With hybrid DFT (HSE06), we obtain for Pb₃MgS₃Se (Amm2, no. 38) an a-axis lattice constant of 4.139 angstrom, a b lattice parameter of 8.331 angstrom, a c of 11.69 angstrom, a mass per unit volume of 6.767 g cm⁻³, an average nearest-neighbor distance of 2.805 angstrom and a mean interatomic distance between magnesium and its 6 nearest neighbouring atoms of 2.785 angstrom.
With DFT (r2SCAN), we obtain for GaMg₂Ba₂ (C2/c, no. 15) an a-axis lattice constant of 11.98 angstrom, a b lattice parameter of 7.648 angstrom and a c of 8.024 angstrom.
With DFT (r2SCAN), we obtain for Hf substituting for V (6-fold site) in V7Ni6 (R-3m) (1 in 28) an a-axis lattice constant of 4.665 angstrom, a c of 24.96 angstrom, a mean dopant-site bond length (CN = 6) of 2.469 angstrom and a change in average atomic volume of 1.315 %.
With DFT (r2SCAN), we obtain for SnPb₄Se₅ (Immm, no. 71) an a-axis lattice constant of 4.346 angstrom, a b lattice parameter of 6.151 angstrom, a c of 21.75 angstrom, a mass per unit volume of 7.669 g cm⁻³, an average nearest-neighbor distance of 3.059 angstrom and a minimum nearest-neighbour distance of 3.026 angstrom.
With DFT (PBEsol), we obtain for InPdU (P31m, no. 157) an a-axis lattice constant of 7.167 angstrom and a c of 4.218 angstrom.
Calculations on Sn at the Al position (SnAl) in AlPd₂Pt (Fmmm, no. 69) (substitution level 1/8) with DFT (r2SCAN) yield an a-axis lattice constant of 7.657 angstrom, a b lattice parameter of 7.722 angstrom, a c of 8.032 angstrom, a mean dopant-site bond length (CN = 12) of 2.821 angstrom and a change in average atomic volume of 1.418 %.
With DFT (r2SCAN), we obtain for Li at the Mg position (LiMg) (site 2 of 2) in ZnMg₃O₄ (C2/c, no. 15) (substitution level 1/12) an a-axis lattice constant of 10.33 angstrom, a b lattice parameter of 5.935 angstrom, a c of 5.177 angstrom, a mean dopant-site bond length (CN = 6) of 2.152 angstrom and a change in average atomic volume of -0.728 %.
Calculations on WN (Cmcm, no. 63) with DFT (r2SCAN) yield an a-axis lattice constant of 2.839 angstrom, a b lattice parameter of 4.916 angstrom, a c of 11.59 angstrom, a mass per unit volume of 16.25 g cm⁻³, an average nearest-neighbor distance of 2.164 angstrom and a mean interatomic distance between tungsten and its 6 nearest neighbouring atoms of 2.188 angstrom. In the lab, WN (phase not stated) shows a density of 15940 kg/m³.